Q: What does DFT-r2SCAN give for CsCl-type DyZn?
A: The average Bader volume of Dy is 18.9 Å^3 and the average Bader volume of Zn is 25.6 Å^3.

Task: estimate the DFT-r2SCAN result for CaGe7N10 in Pc.
Answer: average Bader volume of Ca 16.0 Å^3, average Bader volume of Ge 8.9 Å^3 and average Bader volume of N 17.0 Å^3

Q: What does DFT-r2SCAN give for V2WMo3 in Cmmm?
A: The average Bader volume of V is 10.9 Å^3, the average Bader volume of W is 18.5 Å^3 and the average Bader volume of Mo is 16.3 Å^3.

Task: estimate the DFT-r2SCAN result for KPr(SeO4)2 in P2_1/c.
Answer: average Bader volume of K 19.4 Å^3, average Bader volume of Pr 16.7 Å^3, average Bader volume of Se 8.3 Å^3 and average Bader volume of O 15.9 Å^3